Computed values

Task: estimate the HSE06 on r2SCAN geometries result for an O atom (bonded to 1 In, 1 Ga and 1 Zn; 3.52 Å from the defect) at interstitial H (charge -1; as H on metal; nearest metals Zn at 1.7 Å, Ga at 1.9 Å, Ga at 2.8 Å, In at 2.8 Å and Zn at 2.9 Å) in amorphous In-Ga-Zn oxide (In:Ga:Zn = 1:3:6) (remark: such values missed their lab check; a learned potential made the glass; usually not the lowest form at this charge).
Answer: C_Q (e²qQ/h) of ¹⁷O 4.76 MHz

Q: What does r2SCAN give for an O atom (bonded to 2 Ga and 2 Zn; 3.97 Å from the defect) at an O vacancy holding one H (charge +1; as H on metal; the missing O was bonded to 3 Ga; nearest metals Ga at 1.6 Å, Ga at 2.0 Å, Ga at 3.0 Å, Ga at 3.1 Å and Zn at 3.3 Å) in amorphous Ga-Zn-O with Ga:Zn = 5:1 (remark: such values missed their lab check; a learned potential made the glass; includes a lasting rearrangement of the glass; the sign means little, as η is near 1)?
A: The C_Q (e²qQ/h) of ¹⁷O is 2.64 MHz and the EFG tensor asymmetry is 0.93.

Task: estimate the r2SCAN result for an O atom (bonded to 3 Ga; 3.43 Å from the defect) at an O vacancy (charge 0; the missing O was bonded to 1 In and 2 Ga; nearest metals Ga at 1.5 Å, In at 1.9 Å, Ga at 2.4 Å, In at 3.2 Å and Ga at 3.6 Å) in amorphous In-Ga oxide (In:Ga = 1:2) (remark: such values missed their lab check; a learned potential made the glass).
Answer: C_Q (e²qQ/h) of ¹⁷O 4.25 MHz and EFG tensor asymmetry 0.58

Task: estimate the HSE06 on r2SCAN geometries result for an O atom (bonded to 1 In and 3 Zn; 3.25 Å from the defect) at an O vacancy holding one H (charge +1; as H on metal; the missing O was bonded to 4 Zn; nearest metals Zn at 1.9 Å, Zn at 2.0 Å, Zn at 2.0 Å, Zn at 3.0 Å and Zn at 3.5 Å) in amorphous In-Zn-O with In:Zn = 1:3 (remark: such values missed their lab check; a learned potential made the glass; the sign means little, as η is near 1).
Answer: C_Q (e²qQ/h) of ¹⁷O 1.52 MHz

Task: estimate the HSE06 on r2SCAN geometries result for an O atom (bonded to 3 Ga; 1.98 Å from the defect) at interstitial H (charge -1; as a hydroxyl; nearest metals Zn at 2.3 Å, Ga at 2.4 Å, Zn at 2.9 Å, Ga at 2.9 Å and Ga at 3.1 Å) in amorphous Ga-Zn-O with Ga:Zn = 2:1 (remark: such values missed their lab check; a learned potential made the glass; metals trap two of the electrons; includes a lasting rearrangement of the glass).
Answer: C_Q (e²qQ/h) of ¹⁷O 4.66 MHz

Q: What does HSE06 on r2SCAN geometries give for an O atom (bonded to 2 In, 1 Ga and 1 Zn; 3.57 Å from the defect) at interstitial H (charge +1; as a hydroxyl; nearest metals Ga at 2.4 Å, Zn at 2.7 Å, In at 2.7 Å, Ga at 2.8 Å and In at 3.2 Å) in amorphous indium gallium zinc oxide with an atomic ratio of In:Ga:Zn = 3:2:1 (remark: such values missed their lab check; a learned potential made the glass)?
A: The C_Q (e²qQ/h) of ¹⁷O is -2.84 MHz.

Q: What does LAK on r2SCAN geometries give for an O atom (bonded to 3 Ga; 2.88 Å from the defect) at interstitial H (charge -1; as H on metal; nearest metals Ga at 1.7 Å, In at 1.8 Å, Ga at 2.3 Å, In at 2.8 Å and Ga at 3.6 Å) in amorphous In-Ga-O with In:Ga = 1:5 (remark: such values missed their lab check; a learned potential made the glass; usually not the lowest form at this charge)?
A: The C_Q (e²qQ/h) of ¹⁷O is 2.93 MHz.

Task: estimate the HSE06 on r2SCAN geometries result for an O atom (bonded to 2 In and 1 Ga; 3.40 Å from the defect) at interstitial H (charge -1; as H on metal; nearest metals In at 1.7 Å, Ga at 2.6 Å, In at 2.8 Å, In at 3.0 Å and In at 3.4 Å) in amorphous In-Ga-O with In:Ga = 2:1 (remark: such values missed their lab check; a learned potential made the glass; usually not the lowest form at this charge; includes a lasting rearrangement of the glass).
Answer: C_Q (e²qQ/h) of ¹⁷O 5.43 MHz

Task: estimate the HSE06 on r2SCAN geometries result for an O atom (bonded to 3 Ga; 3.48 Å from the defect) at interstitial H (charge -1; as a hydroxyl; nearest metals Ga at 2.5 Å, Ga at 2.5 Å, Ga at 2.8 Å, Ga at 2.9 Å and Ga at 3.1 Å) in amorphous-phase Ga2O3 (remark: such values missed their lab check; a learned potential made the glass; metals trap two of the electrons).
Answer: C_Q (e²qQ/h) of ¹⁷O 4.75 MHz

Q: What does LAK on r2SCAN geometries give for an O atom (neighbours In at 2.12 Å (which has 4 O), In at 2.15 Å (6 O), In at 2.32 Å (6 O), In at 2.35 Å (6 O); 3.56 Å from the defect) at interstitial H (charge -1; as H on metal; nearest metals In at 2.0 Å, In at 2.1 Å, In at 2.4 Å, In at 2.8 Å and In at 3.3 Å) in amorphous-phase In2O3 (remark: such values missed their lab check; a learned potential made the glass; usually not the lowest form at this charge)?
A: The C_Q (e²qQ/h) of ¹⁷O is 3.99 MHz and the EFG tensor asymmetry is 0.71.

Q: What does r2SCAN give for an O atom (bonded to 2 Ga and 1 Zn; 2.85 Å from the defect) at an O vacancy holding two H (charge +2; as one H on metal and a hydroxyl; the missing O was bonded to 1 In and 2 Ga; nearest metals Ga at 1.9 Å, In at 1.9 Å, Ga at 3.1 Å, Ga at 3.2 Å and Ga at 3.6 Å) in amorphous In-Ga-Zn oxide (In:Ga:Zn = 2:3:1) (remark: such values missed their lab check; a learned potential made the glass; includes a lasting rearrangement of the glass)?
A: The C_Q (e²qQ/h) of ¹⁷O is 5.11 MHz and the EFG tensor asymmetry is 0.37.

Q: What does LAK on r2SCAN geometries give for an O atom (bonded to 3 Ga; 3.26 Å from the defect) at interstitial H (charge +1; as a hydroxyl; nearest metals Ga at 2.5 Å, Zn at 2.5 Å, Zn at 2.6 Å, In at 2.8 Å and Ga at 3.0 Å) in amorphous indium gallium zinc oxide with an atomic ratio of In:Ga:Zn = 1:2:1 (remark: such values missed their lab check; a learned potential made the glass)?
A: The C_Q (e²qQ/h) of ¹⁷O is 6.00 MHz.

Task: estimate the LAK on r2SCAN geometries result for an O atom (bonded to 2 In and 1 Ga at 1.85 to 2.19 Å) in amorphous In-Ga-Zn oxide (In:Ga:Zn = 4:1:1) (defect-free, quenched sample 6) (remark: such values missed their lab check; a learned potential made the glass).
Answer: C_Q (e²qQ/h) of ¹⁷O 3.55 MHz

Task: estimate the LAK on r2SCAN geometries result for an O atom (bonded to 1 In, 1 Ga and 1 Zn at 1.86 to 2.06 Å) in amorphous indium gallium zinc oxide with an atomic ratio of In:Ga:Zn = 1:4:1 (non-defective cell, melt-quench realization 7) (remark: such values missed their lab check; a learned potential made the glass; the sign means little, as η is near 1).
Answer: C_Q (e²qQ/h) of ¹⁷O -3.65 MHz

Task: estimate the r2SCAN result for an O atom (bonded to 1 In and 3 Zn; to 2 In and 2 Zn without the defect; 3.23 Å from the defect) at interstitial H (charge -1; as H on metal; nearest metals Zn at 1.7 Å, In at 1.9 Å, Zn at 2.8 Å, Zn at 3.0 Å and Zn at 3.4 Å) in amorphous In-Zn-O with In:Zn = 2:1 (remark: such values missed their lab check; a learned potential made the glass; usually not the lowest form at this charge; includes a lasting rearrangement of the glass; the sign means little, as η is near 1).
Answer: C_Q (e²qQ/h) of ¹⁷O 1.96 MHz and EFG tensor asymmetry 0.92

Task: estimate the r2SCAN with semicore states result for an O atom (bonded to 4 In at 2.07 to 2.26 Å) in amorphous In-Zn-O with In:Zn = 5:1 (non-defective cell, melt-quench realization 3) (remark: such values missed their lab check; a learned potential made the glass).
Answer: C_Q (e²qQ/h) of ¹⁷O -1.76 MHz

Task: estimate the LAK on r2SCAN geometries result for an O atom (bonded to 4 In at 2.14 to 2.43 Å) in amorphous indium gallium zinc oxide with an atomic ratio of In:Ga:Zn = 10:1:1 (non-defective cell, melt-quench realization 6) (remark: such values missed their lab check; a learned potential made the glass; the sign means little, as η is near 1).
Answer: C_Q (e²qQ/h) of ¹⁷O -2.90 MHz

Q: What does LAK on r2SCAN geometries give for an O atom (bonded to 1 In and 3 Zn; 3.11 Å from the defect) at an O vacancy holding two H (charge +2; as one H on metal and a hydroxyl; the missing O was bonded to 1 In, 1 Ga and 2 Zn; nearest metals Zn at 2.0 Å, Zn at 2.0 Å, In at 2.2 Å, Ga at 2.4 Å and Zn at 3.4 Å) in amorphous In-Ga-Zn oxide (In:Ga:Zn = 1:1:2) (remark: such values missed their lab check; a learned potential made the glass)?
A: The C_Q (e²qQ/h) of ¹⁷O is 3.98 MHz.

Task: estimate the r2SCAN result for an O atom (of a hydroxyl; neighbours Zn at 1.92 Å (which has 4 O), Zn at 2.11 Å (4 O), Zn at 2.21 Å (4 O); H at 0.976 Å; 0.98 Å from the defect) at interstitial H (charge +1; as a hydroxyl; nearest metals Zn at 2.4 Å, Zn at 2.4 Å, Zn at 2.4 Å, Zn at 2.7 Å and Ga at 2.7 Å) in amorphous Ga-Zn-O with Ga:Zn = 1:1 (remark: such values missed their lab check; a learned potential made the glass).
Answer: C_Q (e²qQ/h) of ¹⁷O -6.02 MHz and EFG tensor asymmetry 0.75

Q: What does HSE06 on r2SCAN geometries give for an O atom (bonded to 1 Ga and 3 Zn; 2.99 Å from the defect) at interstitial H (charge +1; as a hydroxyl; nearest metals Ga at 2.4 Å, Zn at 2.5 Å, Zn at 2.6 Å, Zn at 2.8 Å and Ga at 2.9 Å) in amorphous Ga-Zn-O with Ga:Zn = 1:2 (remark: such values missed their lab check; a learned potential made the glass; includes a lasting rearrangement of the glass)?
A: The C_Q (e²qQ/h) of ¹⁷O is -2.30 MHz.

Task: estimate the r2SCAN with semicore states result for an O atom (bonded to 4 Zn at 1.91 to 2.12 Å) in amorphous Ga-Zn-O with Ga:Zn = 1:5 (non-defective cell, melt-quench realization 4) (remark: such values missed their lab check; a learned potential made the glass; the sign means little, as η is near 1).
Answer: C_Q (e²qQ/h) of ¹⁷O -1.57 MHz

Task: estimate the LAK on r2SCAN geometries result for an O atom (bonded to 3 In at 2.08 to 2.22 Å) in amorphous indium gallium zinc oxide with an atomic ratio of In:Ga:Zn = 2:1:3 (non-defective cell, melt-quench realization 5) (remark: such values missed their lab check; a learned potential made the glass).
Answer: C_Q (e²qQ/h) of ¹⁷O 3.10 MHz

Q: What does LAK on r2SCAN geometries give for an O atom (bonded to 4 Zn at 1.91 to 2.05 Å) in amorphous In-Zn-O with In:Zn = 1:5 (non-defective cell, melt-quench realization 4) (remark: such values missed their lab check; a learned potential made the glass)?
A: The C_Q (e²qQ/h) of ¹⁷O is 1.66 MHz.

Task: estimate the LAK on r2SCAN geometries result for an O atom (bonded to 4 Zn at 1.91 to 1.97 Å) in amorphous In-Zn-O with In:Zn = 1:2 (non-defective cell, melt-quench realization 3) (remark: such values missed their lab check; a learned potential made the glass).
Answer: C_Q (e²qQ/h) of ¹⁷O -1.70 MHz